First-principles data

With DFT (r2SCAN), we obtain for a substitutional vanadium impurity at the Co site in cobalt disilicide (CoSi2) (No. 225) (remark: not checked against measurements) a relative formation energy of V (most stable site = 0) under extreme Co-rich conditions, at which a native defect forms at no energy cost of 2.81 eV, a relative formation energy of V (most stable site = 0) under extreme Si-rich conditions, at which a native defect forms at no energy cost of 1.87 eV and a formation energy above that of the most favorable V site, for chemical potentials at the middle of their allowed range of 2.34 eV.
With RPBE, we obtain for a substitutional vanadium impurity at the Si site in titanium disilicide (TiSi2) (No. 70) (a < b < c axis setting) (remark: not checked against measurements) a relative formation energy of V (most stable site = 0) under extreme Ti-rich conditions, at which a native defect forms at no energy cost of 0.07 eV, a relative formation energy of V (most stable site = 0) under extreme Si-rich conditions, at which a native defect forms at no energy cost of 5.12 eV and a formation energy above that of the most favorable V site, for chemical potentials at the middle of their allowed range of 2.59 eV.